Simulation summary

compound & case & method & remark & result \\
\hline
SiBr₂Cl₂ adsorbate on the silicon-terminated (112) face of tetragonal-phase WSi₂ & - & rev-vdW-DF2 & this method missed its lab check & adsorbate binding energy (negative = attractive) -0.48 eV; ΔE_form (ref. HCl(g), SiH₄(g), HBr(g), H₂(g)) -3.55 eV \\
gas-phase dissociative electron attachment e⁻ + iPr-fmd → CH3CHNCHNCH(CH3)2 + CH3⁻ & parent molecule: the neutral radical of the N,N'-diisopropylformamidinato ligand & ωB97M-V//ωB97X-D3(BJ) & not checked against measurements & thermodynamic energy threshold E_thr at 0 K 1.05 eV \\